Calculated properties

Calculations on an O atom (bonded to 1 Ga and 3 Zn; 3.80 Å from the defect) at interstitial H (charge +1; as a hydroxyl; nearest metals Zn at 2.5 Å, In at 2.5 Å, In at 2.8 Å, In at 2.9 Å and Ga at 2.9 Å) in amorphous In-Ga-Zn oxide (In:Ga:Zn = 3:1:2) with DFT-r2SCAN (remark: not checked against measurements; a learned potential made the glass; without the cell's charged background, about 0.2 eV higher per unit of positive charge; with the core hole its sign may differ) yield an initial-state contribution to the O 1s binding energy shift from the average over O atoms in the defect-free film of 0.48 eV and an initial-state oxygen 1s core-electron binding energy minus that of the same atom without the defect of 0.04 eV. With DFT-HSE06, we obtain for C_O–Y_Hf in HZO (HfZrO4) (Pc, #7) (ordered phase of the alloy, minimum-energy defect configuration at each q) (remark: the pair may not be bound; the supercell may bias an open shell's anisotropy; its two charges lie on unlike sites or axes; not checked against measurements) a thermodynamic transition level ε(-1/-2) relative to the valence band maximum at a hydrostatic volumetric strain of -1.5% of 3.532 eV, a thermodynamic transition level ε(-1/-2) relative to the valence band maximum at a hydrostatic volumetric strain of +1.5% of 3.408 eV, a Fermi level above EV at which the stable charge state changes between -1 and -2, with -2% biaxial strain in the (001) plane of 3.738 eV, a defect level E(-1/-2) − Ev, uniaxially stressed along [100] to -1% strain of 3.444 eV and a defect level E(-1/-2) − Ev, uniaxially stressed along [100] to +1% strain of 3.485 eV. With DFT-PBEsol, we obtain for S at the Σ11 (113)[1-10] symmetric tilt grain boundary in fcc Au (one solute atom per 0.71 nm²) (remark: the same calculation in r2SCAN missed its lab check) a segregation energy at the preferred site with respect to the substitutional position in bulk Au (negative = exothermic) of -0.35 eV. Calculations on outward S diffusion at the N-terminated (10-11) surface of ε-TaN (1.2 S per nm², outward diffusion, most stable site at 2.15–4.3 Å depth to most stable site on the surface) with RPBE on rescaled rev-vdW-DF2 geometries (remark: not checked against measurements; the saddle leads to a state with a displaced host atom; not the effective barrier, as the route passes a lower minimum that would trap the atom) yield an energy of the saddle point relative to the starting site, without zero-point energy of 0.53 eV. With r2SCAN+rVV10, we obtain for the reaction Hf-O + HBr → Hf-Br + H-O of one molecule with one Hf-O bond in Hf2Si2O5N2 in non-crystalline form (at one 2.24 Å bond picked for a low product, with the attacked Hf bonded to 6 O, and the leaving O to 1 Si and 2 Hf at angles of 98° and 142° to the bond, in the product) (remark: a learned potential made the glass; other bonds change too; the molecule splits at another bond first) an interatomic distance from the attacked Hf center to the leaving-group O of 3.12 Å, a distance between the attacked Hf and the Br of the molecule of 2.83 Å, a separation of the migrating hydrogen from the molecule-derived bromine of 3.75 Å and a distance between the leaving-group oxygen and the transferring hydrogen of 1.08 Å. Calculations on a short-circuited TiN(111)/Al0.67Sc0.33N(0001)/TiN(111) capacitor with a wurtzite film and Ti-terminated electrodes (8 cation planes thick, ordered alloy with zigzag chains of the rarer cation, rock-salt TiN strained to fit the film, single domain, with Ga in place of all the outermost cations at its top interface, polarized toward the top interface, at the interface that the polarization points toward) with r2SCAN+rVV10 (remark: not checked against measurements; the electrode is strained by up to 5.6%; an interface reacted; the film reconstructed here) yield an interfacial separation (outermost film cations to first electrode plane) of 2.45 Å, a first-layer buckling of the electrode of 0.02 Å, an areal charge density σ of the nearer electrode half from Bader analysis of 11.50 e/nm², a ⟨q_Bader⟩ of the film's outermost N atoms of -1.68 e and a max. height of film N above the film's terminating cation layer of 1.16 Å. Calculations on NH3 adsorbed on Ru(0001) precovered with 3.1 Me-amd per nm² (1.59 nm² cell, Me-amd: N,N'-dimethylacetamidinate) with optB88-vdW//rev-vdW-DF2 (remark: the same calculation in rev-vdW-DF2 missed its lab check on clean surfaces; the clean surface's cell may differ in width) yield a change in adsorption energy relative to the clean surface (positive = weaker binding) of 0.65 eV. Calculations on the reaction Ni(THF)2* + 2 Cl* → NiCl2(THF)2(g) at the added Ni atom (originally bonded to 4 Cl) on NiCl2 (10-14) with one NiCl2 unit added (periodic surface cell, 1.44 nm² in area) with HSE06-D3(BJ)//r2SCAN+rVV10 (remark: not checked against measurements) yield an energy required for desorption of the etch product of 1.97 eV. Calculations on the recoil ejection of AlBr from the surface of aluminum (110) (clean starting surface, added bromine coverage 2.2 nm⁻²) (AlBr group with 7 Al–Al bonds to the solid and its Al at 2.31 Å below the outermost atom, launched as a whole along the outward normal, 0.90 nm² surface cell, T = 0 K) with r2SCAN+rVV10 on r2SCAN geometries (remark: the same calculation in r2SCAN missed its lab check on differences between elements' cohesive energies) yield a frozen-geometry removal energy E_rem of neutral AlBr of 2.70 eV. Calculations on an added C atom (bonded to 3 C at 1.48 to 1.56 Å; 1.0 Å into the 4H-SiC from the interface) at interstitial C (charge -1; spin moment 1 μB; 0.9 Å into the 4H-SiC from the interface) in a stack of SiO2 on 4H-SiC(1-100) with r2SCAN ΔSCF on HSE06 geometries (remark: atoms' shifts narrowly missed their lab check; one small model of the interface; the mean of any spin-split line; includes a wider rearrangement of the stack; atoms move off their sites; includes a move of the unpaired electrons, which photoemission may not show) yield a ΔBE(C 1s) vs. the interior average of defect-free 4H-SiC of 0.73 eV. With DFT-r2SCAN, we obtain for substitutional Ni at the Ir site of the Σ5 (310)[001] symmetric tilt grain boundary in CsCl-type IrAl (Ir substitutional site, 1.3 Å off the boundary plane, 1 solute/0.85 nm²) (remark: not checked against measurements) an impurity segregation energy with respect to a substitutional lattice site in bulk IrAl (negative if bound) of -0.24 eV. Calculations on an adjacent Hf-on-W and O-on-Se substitution pair in suspended monolayer 2H-WSe2 with DFT-HSE06 (remark: the spin is unsure; may be a broken-symmetry spin state; such sites, shapes and spins missed their lab check) yield a M_tot (spin only, q = +1) of 1 Bohr magnetons and a M_tot (spin only, q = 0) of 0.0 Bohr magnetons. Calculations on an In vacancy near the interface of Al2O3 on In-terminated InP(001) (6.5 Å into the InP from interface 1, the upper cation-terminated (001) face of InP against Al2O3, at a site bonded to 4 P) with DFT-HSE06 (remark: one site in one model; a metastable level; this method missed its lab check) yield an E(-2/-3) − EV, with EV of InP of 1.02 eV, a depth of the (-2/-3) level below the InP conduction band minimum of 0.30 eV, a thermodynamic transition level ε(-2/-3) relative to the valence band maximum of amorphous Al2O3 of 2.79 eV and a thermodynamic transition level (-2/-3), energy below the conduction band minimum of amorphous Al2O3 of 2.64 eV. With optB86b-vdW on r2SCAN geometries, we obtain for Sb migration by the vacancy mechanism in NbC (Fm-3m) (on Nb's site, paired with a vacancy of Nb, rich limits set by the pure elements or spontaneous vacancies, ignoring other compounds) (remark: the same calculation in r2SCAN missed its lab check; diffusion in real samples may be far faster) an activation energy of diffusion with equilibrium vacancies, Nb-rich of 8.32 eV and an activation energy of diffusion with equilibrium vacancies, C-rich of 8.20 eV. With DFT-HSE06, we obtain for Tc_Ti in antiferrodistortive strontium titanate (spin-polarized, total moment 2 μB at charge state +1 and 3 μB at charge state 0) (remark: the carrier changes its orbital on the way; depends on the cell's size; may include a distortion of the host itself; such barriers missed their lab check, and real ones can be far lower) a classical activation energy for electron capture at charge +1, from the CC diagram of 0.15 eV, an Eb (Marcus), electron capture, q = +1 of 0.16 eV and a Marcus activation energy for hole capture by the defect in charge state 0 of 0.12 eV. With DFT-HSE06, we obtain for tetragonal (P42/nmc) Hf0.25Zr0.75O2 with Sr on 6.25% of the cation sites and compensating vacancies on 3.12% of the O sites (stress-free, one quasi-random Zr23Hf7Sr2O62 cell) (remark: not checked against measurements; the tetragonal cell is distorted, and is tetragonal only on average; nearer to cubic than to tetragonal) a theoretical bandgap energy (counting any defect levels) of 5.63 eV. With r2SCAN with half a core hole, we obtain for an O atom (of a hydroxyl; neighbours Ga at 1.92 Å (which has 5 O), In at 2.10 Å (5 O); H at 0.971 Å; 0.97 Å from the defect) at interstitial H (charge +1; as a hydroxyl; nearest metals Ga at 2.4 Å, In at 2.6 Å, Ga at 3.1 Å, Ga at 3.2 Å and In at 3.2 Å) in non-crystalline In-Ga oxide of metal composition In:Ga = 1:2 (remark: such values missed their lab check; a learned potential made the glass; includes a lasting rearrangement of the glass) an O K-edge XANES onset shift (same atom, with defect minus without) of 2.75 eV and an O K-edge XAS centroid shift vs. the same atom in the defect-free structure of 1.68 eV. With rev-vdW-DF2, we obtain for an ordered monolayer of the thiol C6H5F9S (R-SH → RS* + ½ H2, R = 1H,1H,2H,2H-perfluorohexyl) on adsorbate-free RuAl(110) (Γ = 2.66 molecules nm⁻², 1/cell) (remark: not checked against measurements; r2SCAN+rVV10's magnetism here may be an artefact) a SAM formation energy per molecule vs the unfunctionalized surface and gas-phase precursor (negative if exothermic) of -2.61 eV, a monolayer formation energy per unit area from the uncoated surface and the gas (negative if favourable) of -7.0 eV/nm² and a Φ_bare of 4.95 eV. Calculations on a bilayer of HfSSe (S-Hf-Se from the bottom) in AbC AcB stacking (stacking written from the bottom layer up, anion sites capitalized) with optB86b-vdW (remark: not checked against measurements; sensitive to the choice of valence shells) yield an interlayer spacing d (between the facing atomic planes) of 3.088 Å. With rev-vdW-DF2 + harmonic transition-state theory, we obtain for O migration toward the Si/Ti-terminated (0001) face of Ti5Si3 from just beneath it (10.4 at./nm² of adsorbed O (5 per simulation cell), weakest-bound atom migrating from the deeper (2.15–4.3 Å) to the shallower (≤ 2.15 Å) subsurface region, most stable site in each, others as surface spectators) (remark: not checked against measurements) a log₁₀(k/s⁻¹) at 200 °C of -15.9, a log₁₀(k/s⁻¹) at 300 °C of -10.9 and a log₁₀(k/s⁻¹) at 400 °C of -7.3. With LAK on r2SCAN geometries, we obtain for an O atom (bonded to 3 In; to 4 In without the defect; 3.42 Å from the defect) at interstitial H (charge +1; as a hydroxyl; nearest metals In at 2.7 Å, In at 2.7 Å, In at 2.9 Å, Zn at 3.1 Å and In at 3.1 Å) in a-In–Ga–Zn–O with cation ratio In:Ga:Zn = 10:1:1 (remark: such values missed their lab check; a learned potential made the glass) a ¹⁷O NMR quadrupolar coupling parameter C_Q of 5.16 MHz. With rev-vdW-DF2//r2SCAN+rVV10, we obtain for the reaction O-Hf(NEt2)3* + H → O-Hf(NEt2)2* + HNEt2 (ligand's removal by a hydrogen atom; following O-H* + Hf(NEt2)4 → O-Hf(NEt2)3* + HNEt2; the grafted Hf is bonded to one O and one OH of the surface) on α-cristobalite SiO2(101) with 4.9 Q3 silanols (single Si-OH) per nm² (slab model with a 1.63 nm² lateral cell) (remark: not checked against measurements; the surface has already gained unpaired spins) an adsorption energy before reaction (negative if bound) of -0.59 eV. Calculations on one Li atom adsorbed on 2% biaxially tensile-strained free-standing pristine monolayer 1H-WSe2 with r2SCAN+rVV10 (remark: not checked against measurements) yield a permeation barrier across the sheet, referenced to the landing site of 2.68 eV. With r2SCAN on HSE06 geometries, we obtain for F on O's site next to Ge on La's site in hexagonal La2O3 (P-3m1) (charge -1, spin 1/2, on the O site with 4 La at a mean 2.39 Å, about C1 symmetry, nucleus: O with 3 La at 2.25 to 2.34 Å, 2.65 Å from the atom with the most spin) (remark: this charge is never the stable one) a nuclear quadrupole coupling constant of ¹⁷O of -1.34 MHz and a Voronoi spin population of the atom of 0.052 electrons. With r2SCAN on r2SCAN+rVV10 geometries, we obtain for one CO2 molecule in GeS2 in non-crystalline form (remark: not checked against measurements; a learned potential made the glass; in some cells a structure isn't fully relaxed, or the barrier is only a lower bound for its path) a migration barrier from the lowest-energy site to the highest saddle point on the most favorable path through the glass, median across 5 simulation cells of 0.76 eV. Calculations on a C atom (bonded to O and Co, and to Rh of the surface; one of 3 alike) of intact adsorbed Co(CO)3(NO) on clean (111) surface of rhodium (at a coverage of 1.01/nm²) with r2SCAN+rVV10 (remark: at best metastable, as a reacted form is lower) yield a C–O bond length of 1.17 Å, a C–Co bond length of 2.03 Å, an adsorbate–substrate bond distance d(C–Rh) of 1.89 Å and a vertical position with respect to the top non-H surface atom prior to adsorption of 2.0 Å. Calculations on S on P's site at the P core of the Lomer edge dislocation in indium phosphide (InP) (F-43m, #216) (Burgers vector 1/2⟨110⟩, line along ⟨110⟩, glide plane (001), core structure: 5/7 ring, one defect per 16.7 Å of line) with dielectric-dependent r2SCAN hybrid on r2SCAN geometries (remark: the same calculation in r2SCAN missed its lab check in Si; includes the potential of a charged line, which depends on the cell; the crystal between the cell's cores is strongly sheared) yield a segregation energy to the dislocation for charge state +1, sign chosen so that positive means attraction of 0.19 eV. Calculations on the reaction Ti(N(CH3)2)3Cp(g) + 2 SiH4(g) → TiSi2(s) + C2H4(g) + 3 HCN(g) + 6 CH4(g) with optB88-vdW//rev-vdW-DF2 (remark: this method missed its lab check, putting depositions too far uphill) yield a ΔEel for the reaction of 0.87 eV, a free energy of reaction, ΔGr, at 200 °C and a partial pressure of 1 bar for each gas of -4.09 eV, a free energy of reaction, ΔGr, at 300 °C and a partial pressure of 1 bar for each gas of -5.10 eV and a free energy of reaction, ΔGr, at 400 °C and a partial pressure of 1 bar for each gas of -6.10 eV. With RPBE, we obtain for substitutional Pb at the Σ9 (221)[1-10] symmetric tilt grain boundary of fcc Cu (one Pb per 0.39 nm² of grain boundary, 0 K tensile test along the boundary normal without Poisson contraction, 80-site bicrystal, smallest width 5.1 Å, boundary separation 12 Å, strain referenced to the pristine bicrystal length, tensile positive) (remark: not fully relaxed) a normal stress at 18% elongation of 5.4 GPa. With DFT-HSE06, we obtain for an Al atom (bonded to 5 O at 1.81 to 1.98 Å; 2.3 Å from the defect's centre; 2.2 Å into the amorphous Al2O3 from the interface at the Ga face (0001) of GaN) at an O vacancy (charge +2; 1.1 Å into the amorphous Al2O3 from the interface at the Ga face (0001) of GaN) in a stack of GaN(0001) with an overlayer of Al2O3 (remark: one small model of the interface; the glass has partly ordered; includes a wider rearrangement of the stack) a net charge on Al from ground-state IAO population analysis of 1.33 e. Calculations on Zn_i in hafnium silicate (HfSiO4) (I41/amd, #141) (most stable configuration on the diffusion path) with DFT-HSE06 (remark: not checked against measurements) yield a relaxation volume ΔV_rel of the 0 charge state of 13.0 Å3. Calculations on INT1 for the aqueous OH⁻ cleavage of Si-Si in SiF3-SiH(SiH3)2 (cluster model of silicon) (3 further explicit waters, etchant at 1 mol/L, associative path; at this point: adduct) with ωB97M-V/SMD//B3LYP-D4 yield a bond order (Wiberg) of the Si–Si linkage to the departing fragment of 0.84, an intrinsic atomic orbital partial charge on the central silicon atom of 1.69 e, a leaving Si atom charge (IAO) of -0.10 e and a Si–O Wiberg index for the newly created bond of 0.70.